| Crystal | Space group | System | Theory | Remark | Result |
|---|---|---|---|---|---|
| yttrium mercury zirconium oxide (Y2HgZrO6) | P2_1/c | - | MACE-MPA-0+D3(BJ) (machine-learned potential) | - | volume per atom 14.7 Å³ per atom |
| isoferroplatinum (FePt3) | - | - | DFT (PBE) | not the ground state | compression modulus 226 GPa |
| cesium copper gallium chloride (Cs2CuGaCl6) | Fm-3m | - | DFT (PBE) | - | enthalpy of formation -1.36 eV per atom |
| GaInPAs | P3m1 | +3.6% shear strain between [1-100] and [11-20] | GFN1-xTB (tight binding) | - | E(ε) − E(0) 2.673 meV atom⁻¹; τ_shear 0.985 GPa |